Computed values

Task: estimate the WC result for Hf3VC4 [I4/mmm] (on the lattice of Hf3TaC4).
Answer: density of states within about 0.2 eV of the Fermi level 0.385 states/eV per atom

Task: estimate the HISS result for Ti2Rh2Co3Ni [Fmmm] (+2.4% uniaxial strain along [001], other dimensions held).
Answer: density of states within about 0.2 eV of the Fermi level 0.253 states/eV per atom, energy relative to the unstrained cell 7.764 meV/atom and uniaxial stress, positive in tension 8.493 GPa

Task: estimate the GGA-PBEsol result for ZrIn2Al [I4/mmm] (on the lattice of ZrIn2Ga).
Answer: density of states within about 0.2 eV of the Fermi level 0.321 states/eV per atom, mean Fermi velocity 6.589 10⁵ m/s, Drude plasma energy (mean over directions) 4.572 eV, Drude plasma energy (in the basal plane) 4.721 eV, Drude plasma energy (along c) 4.258 eV and resistivity times mean free path, ρλ (mean over directions) 18.00 10⁻¹⁶ Ω m²

Q: What does MS-B86bl give for SrBiAs [Cmcm]?
A: The density of states within about 0.2 eV of the Fermi level is 0.354 states/eV per atom.

Q: What does vdW-DF give for VSe [P-6m2]?
A: The density of states within about 0.2 eV of the Fermi level is 0.931 states/eV per atom and the mean Fermi velocity is 2.857 10⁵ m/s.

Q: What does r2SCAN meta-GGA give for BaPd2Ge [R-3m]?
A: The density of states within about 0.2 eV of the Fermi level is 0.573 states/eV per atom, the Drude plasma energy (mean over directions) is 5.774 eV, the Drude plasma energy (in the basal plane) is 6.980 eV, the Drude plasma energy (along c) is 1.606 eV, the resistivity times mean free path, ρλ (mean over directions) is 11.87 10⁻¹⁶ Ω m² and the resistivity times mean free path, ρλ (in the basal plane) is 8.180 10⁻¹⁶ Ω m².

Task: estimate the HSE12s result for Sc4As3Se [Pm-3m].
Answer: density of states within about 0.2 eV of the Fermi level 0.185 states/eV per atom

Task: estimate the GGA-PBEsol result for TiTaCr4 [F-43m] (-2% biaxial strain in the (110) plane).
Answer: density of states within about 0.2 eV of the Fermi level 0.635 states/eV per atom, energy relative to the unstrained cell 12.31 meV/atom and mean in-plane stress, positive in tension -7.596 GPa

Q: What does DFT-LDA give for SrPt3In2 [P6/mmm]?
A: The density of states within about 0.2 eV of the Fermi level is 0.285 states/eV per atom.

Q: What does GGA-PBEsol give for CrNi [P4/mmm]?
A: The density of states within about 0.2 eV of the Fermi level is 1.301 states/eV per atom and the mean Fermi velocity is 2.639 10⁵ m/s.

Task: estimate the r²SCAN+SOC result for BaCaCu2Ag2 [P-3m1].
Answer: density of states within about 0.2 eV of the Fermi level 0.360 states/eV per atom

Task: estimate the r2SCAN meta-GGA result for ScTiV2P2 [I4mm].
Answer: density of states within about 0.2 eV of the Fermi level 0.368 states/eV per atom

Task: estimate the BEEF-vdW result for Ta4CN3 [P2/m].
Answer: density of states within about 0.2 eV of the Fermi level 0.308 states/eV per atom

Task: estimate the DFT-LDA result for Pt5IrSi3 [Amm2].
Answer: density of states within about 0.2 eV of the Fermi level 0.437 states/eV per atom

Task: estimate the r2SCAN meta-GGA result for Li6Ag2B [Fm-3m].
Answer: density of states within about 0.2 eV of the Fermi level 0.398 states/eV per atom

Q: What does GGA-PBEsol give for Ca3MgCu2 [P4/mmm]?
A: The density of states within about 0.2 eV of the Fermi level is 0.823 states/eV per atom.

Task: estimate the GGA-PBEsol result for Ta6GaSb [Pm-3].
Answer: density of states within about 0.2 eV of the Fermi level 1.179 states/eV per atom

Task: estimate the GGA-PBEsol result for 1T-TaSe2.
Answer: density of states within about 0.2 eV of the Fermi level 0.527 states/eV per atom and mean Fermi velocity 5.174 10⁵ m/s

Task: estimate the DFT-LDA result for BaAg2 [P6/mmm].
Answer: density of states within about 0.2 eV of the Fermi level 0.396 states/eV per atom and mean Fermi velocity 6.028 10⁵ m/s

Task: estimate the HSE12s result for Zr2B [R-3m].
Answer: density of states within about 0.2 eV of the Fermi level 0.445 states/eV per atom

Q: What does HSE06 hybrid DFT give for LaMo2Si2C [P4/mmm] (+1.6% uniaxial strain along [110])?
A: The density of states within about 0.2 eV of the Fermi level is 0.329 states/eV per atom, the energy relative to the unstrained cell is 3.290 meV/atom and the uniaxial stress, positive in tension is 3.945 GPa.

Q: What does r2SCAN meta-GGA give for Zn3Te2Se [Immm]?
A: The density of states within about 0.2 eV of the Fermi level is 0.313 states/eV per atom.

Task: estimate the GGA-PBEsol result for Nd3SrN [Pm-3m].
Answer: density of states within about 0.2 eV of the Fermi level 5.687 states/eV per atom, spin polarisation near the Fermi level 85.94 % and largest spin moment on one atom 3.311 μB

Q: What does r2SCAN meta-GGA give for Al2B2N2SbAs [Cm]?
A: The density of states within about 0.2 eV of the Fermi level is 0.029 states/eV per atom.

Task: estimate the N12 result for ZrNi2Zn3 [P6/mmm].
Answer: density of states within about 0.2 eV of the Fermi level 0.653 states/eV per atom

Q: What does HISS give for D019 Ni3In (-0.8% uniaxial strain along [1-100]) (remark: doubtful: the cell isn't fully relaxed)?
A: The density of states within about 0.2 eV of the Fermi level is 0.249 states/eV per atom, the spin polarisation near the Fermi level is -5.88 %, the largest spin moment on one atom is 0.997 μB, the energy relative to the unstrained cell is -2.699 meV/atom and the uniaxial stress, positive in tension is 3.134 GPa.

Q: What does r²SCAN+SOC give for Nb2CuCS2 [P3m1] (-1.5% biaxial strain in the (11-20) plane, other dimensions held)?
A: The density of states within about 0.2 eV of the Fermi level is 0.240 states/eV per atom, the energy relative to the unstrained cell is 8.669 meV/atom and the mean in-plane stress, positive in tension is -6.550 GPa.

Task: estimate the GGA-PBEsol result for Ni2PdSn [Cmcm] (on the lattice of Ni2AuSn).
Answer: density of states within about 0.2 eV of the Fermi level 0.671 states/eV per atom

Q: What does HSE12 give for Sc2PN [P4/mmm]?
A: The density of states within about 0.2 eV of the Fermi level is 0.028 states/eV per atom.

Q: What does DFT-LDA give for Cu3Al [Imm2]?
A: The density of states within about 0.2 eV of the Fermi level is 0.288 states/eV per atom and the mean Fermi velocity is 9.035 10⁵ m/s.

Task: estimate the AM05 result for TiNbCN [R-3m].
Answer: density of states within about 0.2 eV of the Fermi level 0.353 states/eV per atom

Task: estimate the rSCAN result for CoPtH6 [R-3].
Answer: density of states within about 0.2 eV of the Fermi level 0.073 states/eV per atom, spin polarisation near the Fermi level 99.86 % and largest spin moment on one atom 1.024 μB